{"compound": "ordered In₀.₅Ga₀.₅As₀.₅Sb₀.₅", "space_group": "P222₁, #17", "method": "r2SCAN+D3(BJ)", "calculated E_g [eV]": 0.0}
{"compound": "AlAuZn", "space_group": "P4/mmm, #123", "system": "(2+2) SL", "method": "optPBE-vdW", "mean atomic volume [Å³/atom]": 19}